1. Co2 Fe1 Mn1 Ni4 (space group C2/m, No. 12), uniaxial strain ∥ [001]: -2.4%: GGA-PBEsol total magnetic moment per atom 1.30 Bohr magnetons per atom